First-principles data

Crystal & Symmetry & Case & Theory & Density of states within about 0.2 eV of the Fermi energy [states/eV per atom] & Spin polarisation in the vicinity of the Fermi level [%] & Maximum spin magnetic moment on a single atom [μ_B] \\
\hline
rhombohedral Al$_3$Co$_4$Si & R3 & -0.8% biaxial strain in the (0001) plane & r2SCAN meta-GGA & 0.666 & -33.55 & 0.774 \\